{"compound": "tetragonal Nb₅Se₄", "space_group": "I4/m, no. 87", "system": "+3% isotropic strain within the (110) plane", "method": "r2SCAN meta-GGA", "cell volume per atom [Å3/atom]": 19.7}
{"compound": "tetragonal GaMn₂Ti", "space_group": "P4/mmm, no. 123", "method": "GGA-PBEsol", "remark": "doubtful", "DOS near EF (about ±0.2 eV) [states/eV per atom]": 0.518, "Fermi-surface average of vF [10⁵ m/s]": 2.490, "degree of spin polarisation around EF [%]": -54.80, "largest atomic spin magnetic moment [μB]": 1.784, "MAE per atom (> 0 for easy axis) [meV/atom]": 0.067, "magnetocrystalline anisotropy constant K (K > 0 for an easy axis) [MJ/m³]": 0.849}
{"compound": "monoclinic PdFeZr₄P₂", "space_group": "Pm, no. 6", "method": "GGA-PBEsol", "E_form [eV atom⁻¹]": -0.98}
{"compound": "hexagonal CuNaSe", "space_group": "P6₃/mmc, no. 194", "method": "vdW-DF3-opt2", "elastic tensor component C44 [GPa]": 14.29, "isotropic Poisson ratio (VRH)": 0.277, "polycrystalline longitudinal elastic wave velocity vl [km s⁻¹]": 3.990, "S-wave velocity of the polycrystalline material [km s⁻¹]": 2.217, "ΘD (elastic) [K]": 271.6}